First-principles data

MACE-MPA-0 (machine-learned potential) gives Sc3SiSe2 (C2/m) (ordered C2/m structure) a bulk modulus K of 69 GPa.
DFT-PBEsol gives Mn2RuZnC (P4/mmm) (remark: not the ground state) a bulk modulus K of 211 GPa.